Simulation summary

We ran DFT (PBEsol) on the band of the O-H stretch of OH bonded to Hf and Si (one mode per cell) at the reacting site before the step Hf-O-H* + Zr(NMe2)4 → Hf-O-Zr(NMe2)3* + HNMe2 (earlier: HfCl4 binds at O-H and loses Cl as HCl, then H2O replaces the grafted group's Cl with OH, releasing HCl (three times)) on α-cristobalite SiO2(101) surface with 4.9 single silanol groups per nm² (in-plane cell area of 1.6 nm²) (remark: not checked against measurements; rough, from few k-points) and found that its total in-plane IR intensity per cell (both components added) is 170 km/mol.